First-principles data

compound, symmetry, case, theory, remark, result
non-crystalline InGaZnO4, -, "O atom (neighbours Ga at 1.89 Å (which has 4 O), Ga at 2.05 Å (5 O), In at 2.32 Å (5 O), In at 2.35 Å (5 O); 2.8 Å from the defect) at an O vacancy (charge 0; the missing O was bonded to 3 In and 1 Zn; nearest metals Zn at 1.6 Å, In at 1.6 Å, In at 2.3 Å, In at 2.5 Å and Ga at 3.6 Å), spectral broadening 1 eV, measured ZnO peak used as the energy calibration standard", LAK with a full core hole on r2SCAN geometries, not checked against measurements; a learned potential made the glass, O K-edge σ_abs at peak 1 of 2 1.29 Mb; O K-edge absorption cross section at the 2nd of 2 peaks 0.65 Mb
α-quartz SiO2, P3221, "Mg on Si's site next to a vacancy of O, in its lowest form at each charge", HSE, the supercell may bias an open shell's anisotropy; its two charges lie on unlike sites or axes; not checked against measurements, "ε(-1/-2) − E_VBM at ΔV/V = -1.5% (hydrostatic) 5.264 eV; ε(-1/-2) − E_VBM at ΔV/V = +1.5% (hydrostatic) 5.292 eV; Fermi level above EV at which the stable charge state changes between -1 and -2, with -2% biaxial strain in the (001) plane 5.217 eV; Fermi level above EV at which the stable charge state changes between -1 and -2, with +2% biaxial strain in the (001) plane 5.332 eV; ε(-1/-2) − E_VBM for the lowest-energy orientation under [100] uniaxial stress at -1% strain 5.285 eV; ε(-1/-2) − E_VBM for the lowest-energy orientation under [100] uniaxial stress at +1% strain 5.287 eV"